With PBEsol on r²SCAN geometries, we obtain for B interstitial in a-Cu₅₀Zr₅₀ (inserted into the largest voids, then relaxed, average over sites) (remark: the same calculation in r2SCAN missed its lab check; a learned potential made the glass; single hops understate the barrier to diffusion) a barrier of the easiest single hop of 0.87 eV. With PBEsol on r²SCAN geometries, we obtain for an extra In atom in amorphous Mo2C (relaxed from the largest voids, mean over sites) (remark: the same calculation in r2SCAN missed its lab check; a learned potential made the glass; single hops understate the barrier to diffusion) a barrier of the easiest single hop of 2.31 eV and a solution energy at the easiest hop's saddle (against bulk In) of 4.34 eV. Calculations on Si interstitial in a-Hf₄₁Si₁₁N₄₈ (inserted into the largest voids, then relaxed, average over sites) with r2SCAN (remark: this method missed its lab check; a learned potential made the glass; other atoms move most in some hops; single hops understate the barrier to diffusion) yield a barrier of the easiest single hop of 0.92 eV and a solution energy at the easiest hop's saddle (against bulk Si) of 1.85 eV. With PBEsol on r²SCAN geometries, we obtain for La interstitial in a-Zr₄₁Si₁₁N₄₈ (inserted into the largest voids, then relaxed, average over sites) (remark: the same calculation in r2SCAN missed its lab check; a learned potential made the glass; other atoms move most in some hops; single hops understate the barrier to diffusion) a barrier of the easiest single hop of 2.19 eV.